CH3CH2CH2CH3* on the Si-terminated hexagonal MoSi2(10-11) surface by optB88-vdW//rev-vdW-DF2 (remark: the same calculation in rev-vdW-DF2 missed its lab check on binding energies) -> harmonic free energy of adsorption at 10 Pa and 200 °C 0.59 eV, harmonic free energy of adsorption at 10 Pa and 300 °C 0.81 eV, harmonic free energy of adsorption at 10 Pa and 400 °C 1.02 eV
CoSi2 (Fm-3m), free-standing 0.75 nm thick (110) film, 4 atomic layers, with 5 Cl atoms/nm² adsorbed in an ordered layer on the top face, 300 K, current along [1-10] by PBEsol on rescaled r2SCAN geometries (remark: not checked against measurements) -> ballistic conductance per unit width 5.02 G₀/nm, specific ballistic conductance G_b/A 0.518 ×10¹⁵ S/m², per-area ballistic conductance ratio (G/A)/(G/A)_bulk 0.644, σ/σ_bulk (same constant τ) 0.357, fraction of the adsorbate-free film's ballistic conductance along the same lattice direction 0.687
amorphous InGaZnO4 cooled from the melt at 270 K/ps, Zn atom (bonded to 4 O; to 5 O without the defect; 3.89 Å from the defect) at an O vacancy (charge +2; the missing O was bonded to 1 In, 1 Ga and 1 Zn; nearest metals Zn at 1.7 Å, In at 2.1 Å, Ga at 2.9 Å, Zn at 3.2 Å and Zn at 3.5 Å) by LAK on r2SCAN geometries (remark: such values missed their lab check; a learned potential made the glass; includes a lasting rearrangement of the glass) -> ⁶⁷Zn quadrupolar coupling constant C_Q -20.7 MHz
Cl–Si(100)(2×1) with one Si–Cl bond per dimer atom, surface Si atom (bonded to 3 Si, and to I of the adsorbate; 1.9 Å below the adsorbate-free surface's top heavy atom) beside reacted SiH2I2 (split into ClH2ISi (with Cl from the slab, with no bond to the surface) and I (on Si)), adsorbed at an areal density of 0.85/nm² by r2SCAN+rVV10 (remark: other products may be lower) -> smallest bonded Si–Si distance 2.36 angstrom, upper end of the Si–Si bond-length range 2.42 angstrom, Si–I bond length to the adsorbate 2.45 angstrom
amorphous multicomponent oxide with In, Ga and Zn cations in a mole ratio of 1:1:4, O atom (bonded to 1 In, 1 Ga and 2 Zn at 1.89 to 2.38 Å), pristine structure from quench run 3 by r2SCAN with semicore states (remark: such values missed their lab check; a learned potential made the glass) -> ¹⁷O quadrupole coupling constant (C_Q) 2.92 MHz
AlHCl2_ad → AlHCl_ad + Cl_ad on Al-terminated γ-TiAl (110) by r2SCAN+rVV10//rev-vdW-DF2 (remark: the same calculation in rev-vdW-DF2 missed its lab check; the slab's lower magnetic state isn't used) -> activation energy from the adsorbed reactant 0.44 eV, E_TS relative to the gas-phase reactant -1.73 eV
gas-phase negative ion formation via e⁻ + (CH2SiH3)2 → SiH3CHCH2SiH3 + H⁻, parent molecule: 1,4-disilabutane by PBE0-D3(BJ)//ωB97X-D3(BJ) (remark: not checked against measurements) -> 0 K thermochemical limit for the reaction 3.27 eV
hydroxylated monoclinic HfO2(-111) surface (2.3 terminal OH/nm², 2.3 bridging OH/nm²), O atom (bonded to H and S; donating an H bond to O) of intact adsorbed MeSO3H, adsorbed at an areal density of 0.76/nm² by HSE06 ΔSCF on r2SCAN+rVV10 geometries (remark: its lab check passed, but had no case like this; at best metastable, as a reacted form is lower) -> O 1s binding energy (referenced to the vacuum level of the adsorbate-free surface, calibrated to one measured line) 539.92 eV, E_B(O 1s) − E_B(substrate O 1s) 4.72 eV
SiH2CH3* → CH3* + SiH2* on TiSi2(021) (C49, Si-term., a < c < b) by optB88-vdW//rev-vdW-DF2 (remark: not checked against measurements) -> ΔE of reaction with adsorbates at infinite separation 0.09 eV
m-zirconium oxide, oxygen-site carbon, C1-symmetric defect at the 4-fold O site, q = -2 by HSE06 at r2SCAN's lattice -> average distance between the defect C atom and 4 neighboring Zr atoms 2.135 angstrom
Zr_i in amorphous WN, relaxed from the largest voids, site-averaged by RPBE on r2SCAN geometries (remark: the same calculation in r2SCAN missed its lab check; a learned potential made the glass; single hops understate the barrier to diffusion) -> lowest single-hop migration barrier 1.46 eV, dissolution energy at the saddle point of the lowest-barrier hop, relative to bulk Zr -0.51 eV
gaseous Rh(thd)(CO)2, name: dicarbonyl(2,2,6,6-tetramethyl-3,5-heptanedionato)rhodium by ωB97X-D3(BJ) -> r(Rh-O) (center to ligand) 2.027 angstrom, r(Rh-C) (center to ligand) 1.860 angstrom, θ_C-Rh-C 91 degrees, smallest angle between Rh–C and Rh–O bonds at the same Rh atom 89 degrees, largest ∠C–Rh–O 179 degrees, θ_O-Rh-O 89 degrees